Simulation summary

At the DFT-r2SCAN level, amorphous Si0.31C0.28H0.26N0.15 (2.413 g/cc) (remark: a learned potential made the glass) shows a static relative permittivity of 8.287.

At the DFT-r2SCAN level, amorphous Ta0.54Lu0.35Al0.11O2.04 (remark: a learned potential made the glass) shows a static relative permittivity of 15.940.

At the DFT-r2SCAN level, amorphous Hf0.6Sc0.23La0.17O1.8 (remark: a learned potential made the glass) shows a static relative permittivity of 20.495.

At the DFT-r2SCAN level, amorphous Ga45Sn28In27 oxide (remark: a learned potential made the glass) shows a static relative permittivity of 13.971.

At the DFT-r2SCAN level, amorphous Al56K26Y18 oxide (remark: a learned potential made the glass) shows a static relative permittivity of 9.103.

At the DFT-r2SCAN level, amorphous Si0.89B0.11OxNy (N/(N+O) = 0.72) (remark: a learned potential made the glass) shows a static relative permittivity of 7.600.

According to DFT-r2SCAN, amorphous Al0.56Hf0.44OxNy (N/(N+O) = 0.45) (remark: a learned potential made the glass) has a static relative permittivity of 15.743.

At the DFT-r2SCAN level, amorphous Sn0.68Zr0.18In0.14O1.93 (remark: a learned potential made the glass) shows a static relative permittivity of 16.042.

According to DFT-r2SCAN, amorphous Si0.45Al0.23Zn0.21Ba0.11O1.565 (remark: a learned potential made the glass) has a static relative permittivity of 7.413.

At the DFT-r2SCAN level, amorphous Sb27P7Te66 (remark: a learned potential made the glass) shows a static relative permittivity of 44.893.

According to DFT-r2SCAN, amorphous Si0.75Ti0.19Zn0.06O1.94 (remark: a learned potential made the glass) has a static relative permittivity of 5.485.

At the DFT-r2SCAN level, amorphous Hf0.57Nb0.31Al0.12O2.095 (remark: a learned potential made the glass) shows a static relative permittivity of 18.052.